{"formula": "HfCoSi(001) surface", "sg": "#62", "case": "10.5 Å thin film", "xc": "BEEF-vdW", "E_vac − EF [eV]": 3.84}
{"formula": "WSnS2Te2", "sg": "Cm", "case": "sheet, 2 layers", "xc": "optB88-vdW", "electronic DOS in a window of about ±0.2 eV centered on the Fermi energy [states/eV per atom]": 0.390}
{"formula": "MnGaAl", "sg": "#131", "case": "neutral point defect v_Mn, 24-atom simulation cell", "xc": "PBEsol+DMFT", "largest lasting magnetic moment of any d shell in the paramagnetic regime [μ_B]": 2.083, "largest instantaneous d-shell magnetic moment [μ_B]": 2.643}
{"formula": "KFeAgF6", "sg": "#5", "xc": "DFT-r2SCAN", "remark": "doubtful", "electron effective mass [m_0]": 7.84}
{"formula": "Re2WNi12", "sg": "#87", "xc": "r2SCAN+rVV10", "enthalpy of formation [eV/atom]": -0.04}
{"formula": "MgPtCuIn(110) surface", "sg": "#216", "case": "4.5 Å thin film", "xc": "DFT-PBEsol", "surface energy [J/m²]": 1.04}
{"formula": "CaIr2Sn2", "sg": "P4/nmm", "case": "(110) surface, 8.7 Å film", "xc": "DFT (LDA)", "E_vac − EF [eV]": 4.43}
{"formula": "Ba4Zn2AgAl", "sg": "#25", "xc": "DFT-r2SCAN", "average volume per atom [Å³ per atom]": 35.9}
{"formula": "YSeO3F(001) surface", "sg": "#14", "case": "10.6 Å thin film", "xc": "DFT-HSE06", "conduction band minimum below the vacuum level [eV]": 2.78}
{"formula": "FePt3", "sg": "#123", "case": "point defect Sb_Fe, substitution level 1/8", "xc": "DFT-r2SCAN", "energy of substitution [eV]": 0.56}
{"formula": "SrNbIr(100) surface", "sg": "#129", "case": "9.1 Å thin film", "xc": "DFT (LDA)", "E_vac − EF [eV]": 2.58}
{"formula": "Ba4N2HBr(11-20) surface", "sg": "#166", "case": "10.0 Å thin film", "xc": "DFT-HSE06", "calculated smallest valence-to-conduction band gap at the same k-point [eV]": 1.620}